DFT results

formula & case & functional & remark & result \\
\hline
F-doped amorphous In-Zn-O (one F_O, In:Zn = 5:1) & in place of an O atom that had three In nearest neighbors at 2.04, 2.06 and 2.08 Å & DFT (r2SCAN) & a learned potential made the glass; not checked against measurements; one site in one model; one of its charges may have a lower form; the ion has left its site, so it's more like an interstitial near a neutral vacancy; it settled at another place or with other bonds; in a larger cell the conduction band may take its electrons & (+1/−1) thermodynamic transition level below the conduction band edge -1.07 eV \\
O vacancy in amorphous In–Ga–Zn–O with a cation ratio In:Ga:Zn of 2:1:1 & average over 6 sites, each O site surrounded by 3 In + 1 Zn & hybrid DFT (HSE06) & a learned potential made the glass; not checked against measurements; the RPA puts such levels lower in energy; some of its traps are shallow in r2SCAN, and may ionise in a larger cell & (+2/0) thermodynamic transition level below the conduction band edge -0.37 eV \\
hydrogen interstitial (H_i) in amorphous In-Si oxide with In:Si = 5:1 & number of atoms: 155, sample index: 3 & DD-PBE0 & a learned potential made the glass; not checked against measurements & charge transition level ε(+1/-1) below the CBM using the lowest-energy site of each charge state (-1 state restricted to the hydride) -0.41 eV; E$_{CBM}$ − ε(+1/-1), each charge state in its own ground-state site -0.03 eV \\
an O vacancy in amorphous In-Ga-Zn oxide (In:Ga:Zn = 1:4:1) & mean over sites & DFT (r2SCAN) & a learned potential made the glass; not checked against measurements; the RPA puts such levels lower in energy; some of its traps are shallow in r2SCAN, and may ionise in a larger cell & E$_{CBM}$ − ε(+2/0), with any energy-lowering hop made in each charge state -0.10 eV \\